Simulation summary

formula  space group  system  functional  result
Fe<sub>6</sub>Co<sub>5</sub>Ni(10-10) slab  P-3m1, no. 164  10.3 Å film  LDA  magnetic moment 2.12 μB per atom
Nb14WZn  P4/mmm  neutral Nb vacancy (site 3 of 5), 32-atom cell  HSE06  average DOS within approximately ±0.4 eV of the Fermi level 0.838 states/eV per atom
LaSc<sub>3</sub>Al<sub>8</sub>  Cm, no. 8  Ti at the Sc position (next to 12 Al, 3 La and 1 Sc), 1 in 9  r²SCAN+SOC  average DOS within approximately ±0.4 eV of the Fermi level 0.538 states/eV per atom
Zr<sub>4</sub>SnC<sub>2</sub>Sb  P-6m2, no. 187  -  PET-OMat-S (machine-learned potential)  volume 18.1 Å3/atom